Simulation summary

GGA-PBE predicts that Ta3VO10 (Pm) has an average V-site bond length (5 nearest neighbors) of 1.875 Å.